Computed values

UFeKSe3 (space group Cmcm)
functional: r2SCAN+rVV10
formation energy from the elements: -1.2 eV per atom

MgMn2AlGe2 (space group P4mm)
functional: DFT (r2SCAN)
formation energy from the elements: -0.2 eV per atom

Ti5TaNb2 (space group Cm)
functional: DFT (r2SCAN)
formation energy from the elements: 0.1 eV per atom

BiPd15Sc4 (space group P4/mmm)
functional: DFT (r2SCAN)
formation energy from the elements: -0.7 eV per atom

Ag2IrBa4 (space group C2/m)
functional: DFT (r2SCAN)
formation energy from the elements: -0.2 eV per atom

UThCs2S6 (space group Fm-3m)
functional: r2SCAN+rVV10
formation energy from the elements: -1.7 eV per atom

GaInPd4La2 (space group P-3m1)
functional: DFT (r2SCAN)
formation energy from the elements: -0.8 eV per atom

RhRuCr2 (space group Pmmn)
functional: DFT (r2SCAN)
formation energy from the elements: 0.0 eV per atom

ordered Mg0.5Zn0.5 (space group Cmcm)
functional: DFT (r2SCAN)
formation energy from the elements: -0.1 eV per atom
measured: MgZn (phase not stated): formation enthalpy -17.6 kJ/mol

La4IrAu (space group P21/m)
functional: DFT (r2SCAN)
formation energy from the elements: -0.6 eV per atom

PdTi2Si2 (space group C2/m)
functional: DFT (r2SCAN)
formation energy from the elements: -0.8 eV per atom

InBaSiH (space group P3m1)
functional: DFT (r2SCAN)
formation energy from the elements: -0.5 eV per atom